Computed values

When a free pair of neutral molybdenum and barium atoms (lowest state found, head-on (180° c.m. scattering), c.m. energies) is calculated with scalar-relativistic r²SCAN (remark: not checked against measurements), the distance of closest approach (at 1 eV) is 2.106 Å, the distance of closest approach (at 3 eV) is 1.942 Å, the distance of closest approach (at 10 eV) is 1.738 Å, the distance of closest approach (at 30 eV) is 1.513 Å, the distance of closest approach (at 100 eV) is 1.236 Å and the distance of closest approach (at 300 eV) is 0.975 Å. We ran scalar-relativistic PBE0 on an isolated pair of neutral Ar and Sb atoms (lowest electronic state found, head-on collision, by centre-of-mass energy) (remark: not checked against measurements) and found that its distance of closest approach (at 1 eV) is 2.644 Å, its distance of closest approach (at 3 eV) is 2.157 Å, its distance of closest approach (at 10 eV) is 1.756 Å, its distance of closest approach (at 30 eV) is 1.454 Å, its distance of closest approach (at 100 eV) is 1.129 Å and its distance of closest approach (at 300 eV) is 0.843 Å. We ran scalar-relativistic MP2 on a free pair of neutral krypton and indium atoms (lowest state found, head-on (180° c.m. scattering), c.m. energies) (remark: not checked against measurements) and found that its distance of closest approach (at 1 eV) is 2.512 Å, its distance of closest approach (at 3 eV) is 2.184 Å, its distance of closest approach (at 10 eV) is 1.823 Å, its distance of closest approach (at 30 eV) is 1.507 Å, its distance of closest approach (at 100 eV) is 1.181 Å and its distance of closest approach (at 300 eV) is 0.924 Å. When a free pair of neutral magnesium and scandium atoms (lowest state found, head-on (180° c.m. scattering), c.m. energies) is calculated with scalar-relativistic r²SCAN (remark: not checked against measurements), the distance of closest approach (at 1000 eV) is 0.4187 Å and the distance of closest approach (at 3000 eV) is 0.2595 Å. We ran scalar-relativistic Hartree-Fock on a neutral Rh atom interacting with a second neutral Rh atom in vacuum (lowest state found, head-on (180° c.m. scattering), c.m. energies) (remark: not checked against measurements) and found that its distance of closest approach (at 3 eV) is 2.035 Å, its distance of closest approach (at 10 eV) is 1.686 Å, its distance of closest approach (at 30 eV) is 1.408 Å, its distance of closest approach (at 100 eV) is 1.138 Å, its distance of closest approach (at 300 eV) is 0.915 Å and its distance of closest approach (at 1000 eV) is 0.694 Å. When an isolated pair of neutral Cd and Ba atoms (lowest electronic state found, head-on collision, by centre-of-mass energy) is calculated with scalar-relativistic MP2 (remark: not checked against measurements), the distance of closest approach (at 1 eV) is 2.837 Å, the distance of closest approach (at 3 eV) is 2.390 Å, the distance of closest approach (at 10 eV) is 1.933 Å, the distance of closest approach (at 30 eV) is 1.587 Å, the distance of closest approach (at 100 eV) is 1.258 Å and the distance of closest approach (at 300 eV) is 0.999 Å. We ran scalar-relativistic Hartree-Fock on a free pair of neutral helium and yttrium atoms (lowest state found, head-on (180° c.m. scattering), c.m. energies) (remark: not checked against measurements) and found that its distance of closest approach (at 1000 eV) is 0.2527 Å and its distance of closest approach (at 3000 eV) is 0.143 Å. When a free pair of neutral calcium and rubidium atoms (lowest state found, head-on (180° c.m. scattering), c.m. energies) is calculated with scalar-relativistic Hartree-Fock (remark: not checked against measurements), the distance of closest approach (at 1000 eV) is 0.552 Å and the distance of closest approach (at 3000 eV) is 0.3794 Å. We ran scalar-relativistic CCSD(T) on a free pair of neutral nitrogen and iodine atoms (lowest state found, head-on (180° c.m. scattering), c.m. energies) (remark: not checked against measurements) and found that its distance of closest approach (at 1000 eV) is 0.4587 Å and its distance of closest approach (at 3000 eV) is 0.2924 Å. We ran scalar-relativistic LDA on an isolated pair of neutral C and Ne atoms (lowest electronic state found, head-on collision, by centre-of-mass energy) (remark: not checked against measurements) and found that its distance of closest approach (at 1000 eV) is 0.2433 Å and its distance of closest approach (at 3000 eV) is 0.133 Å. When a free pair of neutral oxygen and niobium atoms (lowest state found, head-on (180° c.m. scattering), c.m. energies) is calculated with scalar-relativistic r²SCAN (remark: not checked against measurements), the distance of closest approach (at 1 eV) is 1.271 Å, the distance of closest approach (at 3 eV) is 1.239 Å, the distance of closest approach (at 10 eV) is 1.156 Å, the distance of closest approach (at 30 eV) is 1.020 Å, the distance of closest approach (at 100 eV) is 0.829 Å and the distance of closest approach (at 300 eV) is 0.644 Å. When a free pair of neutral beryllium and rhodium atoms (lowest state found, head-on (180° c.m. scattering), c.m. energies) is calculated with scalar-relativistic r²SCAN (remark: not checked against measurements), the distance of closest approach (at 1000 eV) is 0.3559 Å and the distance of closest approach (at 3000 eV) is 0.2181 Å. When a free pair of neutral beryllium and fluorine atoms (lowest state found, head-on (180° c.m. scattering), c.m. energies) is calculated with scalar-relativistic Hartree-Fock (remark: not checked against measurements), the distance of closest approach (at 1 eV) is 0.984 Å, the distance of closest approach (at 3 eV) is 0.947 Å, the distance of closest approach (at 10 eV) is 0.860 Å, the distance of closest approach (at 30 eV) is 0.731 Å, the distance of closest approach (at 100 eV) is 0.541 Å and the distance of closest approach (at 300 eV) is 0.3346 Å. When a free pair of neutral germanium and krypton atoms (lowest state found, head-on (180° c.m. scattering), c.m. energies) is calculated with scalar-relativistic Hartree-Fock (remark: not checked against measurements), the distance of closest approach (at 1000 eV) is 0.610 Å and the distance of closest approach (at 3000 eV) is 0.4235 Å. When a free pair of neutral nickel and rhodium atoms (lowest state found, head-on (180° c.m. scattering), c.m. energies) is calculated with scalar-relativistic MP2 (remark: not checked against measurements; less sure, as one determinant describes the pair poorly; far from CCSD(T), as second order isn't enough), the distance of closest approach (at 1 eV) is 1.619 Å. We ran scalar-relativistic CCSD(T) on a free pair of neutral selenium and rhodium atoms (lowest state found, head-on (180° c.m. scattering), c.m. energies) (remark: not checked against measurements) and found that its distance of closest approach (at 1000 eV) is 0.636 Å and its distance of closest approach (at 3000 eV) is 0.459 Å.